Simulation summary

Compound  Case  Functional  Remark  Segregation energy from the film's middle (negative if favorable) [eV per Dy]
a free-standing (001) film of 6 cation layers cut from polar orthorhombic (Pca21) HfO2  polar axis c, 1×2 cell, with 2 × (OH⁻ added on the positive face and H⁺ added on the negative face), doped with 2 Dy for Hf and 1 O vacancy per 52 Å² cell, dopants in the outermost cation layer at the polarization's negative face  PBEsol on r2SCAN+rVV10 geometries  the same calculation in r2SCAN+rVV10 missed its lab check; the doped film is only metastable with the dopants in the middle  -0.296